DFT results

Q: What does DD-PBE0 on HSE06 geometries give for the F_O–N_O complex in α-Al2O3 (No. 167) (charge -1, spin 1/2, about C1 symmetry, nucleus: Al with 5 O at 1.87 to 2.11 Å, with the most spin) (remark: this charge is never the stable one; the isotropic part lacks core polarization)?
A: The a_iso(²⁷Al) is 1679 MHz and the ²⁷Al dipolar hyperfine coupling b (A∥ = a_iso + 2b) is 36.3 MHz.

Q: What does PBEsol on HSE06 geometries give for Fe on Al's site in wurtzite AlN (P63mc) (charge +1, spin 2, about C3v symmetry, nucleus: Al with 4 N at 1.89 Å, 5.01 Å from the atom with the most spin) (remark: the isotropic part lacks core polarization)?
A: The a_iso(²⁷Al) is -0.46 MHz and the ²⁷Al dipolar hyperfine coupling b (A∥ = a_iso + 2b) is 0.13 MHz.

Q: What does PBEsol on HSE06 geometries give for the Al_Zr–Ta_Zr complex in monoclinic O2Zr (No. 14) (charge -1, spin 1/2, about C1 symmetry, nucleus: Al with 6 O at 1.86 to 2.12 Å, part of the defect, 3.77 Å from the atom with the most spin) (remark: the isotropic part lacks core polarization)?
A: The a_iso(²⁷Al) is 2.10 MHz and the ²⁷Al dipolar hyperfine coupling b (A∥ = a_iso + 2b) is 0.35 MHz.